{"formula": "4H-SiC:Mn (P63mc, [Mn] = 3.0×10²¹ cm⁻³, 6.25% of Si sites)", "case": "ordered neutral k-site dopants, 4 C neighbors, undoped-host lattice (r2SCAN), site sym. 3m, w/o SOC", "xc": "TASK on r²SCAN geometries", "remark": "not checked against measurements; another form is close in energy, and other methods may prefer it", "computed Ē_IB,maj − E_VBM of the lowest in-gap impurity band [eV]": 0.90, "computed lowest majority-spin in-gap impurity band, lower edge relative to the valence band maximum [eV]": 0.35, "computed upper edge of the lowest impurity band for majority spin in the forbidden gap relative to the valence-band top [eV]": 1.54, "degree of filling of the lowest majority-spin impurity band in the forbidden gap [%]": 94, "Mn-projected weight of the lowest spin-majority gap impurity band [%]": 53, "Mn-neighbor weight of the lowest impurity band in the majority-spin gap [%]": 25}
{"formula": "hexagonal SiC (4H, P6₃mc) containing 3.8×10²⁰ Bi atoms/cm³ in place of 0.781% of the C atoms", "case": "ordered neutral h-site dopants, 4 Si neighbors, undoped-host lattice (r2SCAN), site sym. 3m, w/o SOC", "xc": "TASK on r²SCAN geometries", "remark": "not checked against measurements; another form is close in energy, and other methods may prefer it; its carriers are neither clearly free nor bound", "computed Ē_IB,maj − E_VBM of the lowest in-gap impurity band [eV]": 0.20, "computed lowest majority-spin in-gap impurity band, lower edge relative to the valence band maximum [eV]": 0.09, "computed upper edge of the lowest impurity band for majority spin in the forbidden gap relative to the valence-band top [eV]": 0.65, "degree of filling of the lowest majority-spin impurity band in the forbidden gap [%]": 100, "Bi-projected weight of the lowest spin-majority gap impurity band [%]": 26, "Bi-neighbor weight of the lowest impurity band in the majority-spin gap [%]": 13}